Simulation summary

Q: What does r2SCAN give for absorbed moisture (a single H2O, molecular or as two -OH groups) in amorphous indium-gallium-zinc oxide with a metal atom ratio of 1:2:1 (at a site beside a void where it rests at charge 0 as two hydroxyls, with O bonded to Ga at 1.88 Å, In at 2.18 Å, and O bonded to Ga at 1.90 Å, In at 2.33 Å) (remark: a learned potential made the glass; not checked against measurements, and a related check on crystals missed; one site in one model)?
A: The energy as two hydroxyls less that as the whole molecule is -0.46 eV.

Q: What does r2SCAN give for one added water molecule (whole or as two hydroxyls) in amorphous InGaZnO4 of low density (5.53 g/cm³) (at a site beside a void where it rests at charge 0 as two hydroxyls, with O bonded to Ga at 1.94 Å, In at 2.27 Å, and O bonded to Zn at 1.94 Å, In at 2.09 Å) (remark: a learned potential made the glass; not checked against measurements, and a related check on crystals missed; one site in one model)?
A: The energy as two hydroxyls less that as the whole molecule is -0.45 eV.

Q: What does DD-PBE0 give for one added water molecule (whole or as two hydroxyls) in amorphous In-Zn oxide (In:Zn = 1:2) (at a site beside a void where it rests at charge 0 as two hydroxyls, with O bonded to Zn at 1.99 Å, Zn at 2.14 Å, In at 2.27 Å, and O bonded to Zn at 2.09 Å, In at 2.17 Å) (remark: a learned potential made the glass; not checked against measurements, and a related check on crystals missed; one site in one model; includes a lasting rearrangement of the glass)?
A: The energy as two hydroxyls less that as the whole molecule is -1.15 eV.